1. hexagonal MoWMg2N4 (P-6m2): r²SCAN mean Bader charge on magnesium atoms 1.73 e, mean Bader charge on tungsten atoms 1.86 e, mean Bader charge on molybdenum atoms 1.71 e, mean Bader charge on nitrogen atoms -1.75 e
2. monoclinic NpCa2Cs3S6 (C2/m): r2SCAN+rVV10 mean Bader charge on cesium atoms 0.78 e, mean Bader charge on calcium atoms 1.52 e, mean Bader charge on neptunium atoms 2.08 e, mean Bader charge on sulfur atoms -1.25 e